Simulation summary

Task: estimate the LAK ΔSCF on r2SCAN geometries result for an O atom (neighbours Ga at 1.90 Å (which has 4 O), Zn at 1.96 Å (5 O), In at 2.07 Å (4 O); 2.66 Å from the defect) at an O vacancy (charge 0; the missing O was bonded to 4 In; nearest metals In at 2.0 Å, In at 2.1 Å, In at 2.5 Å, In at 2.5 Å and Ga at 3.5 Å) in amorphous InGaZnO4 of low density (5.53 g/cm³) (remark: not checked against measurements; a learned potential made the glass).
Answer: core-electron binding energy shift ΔCEBE of O 1s from the O mean in the defect-free film 0.26 eV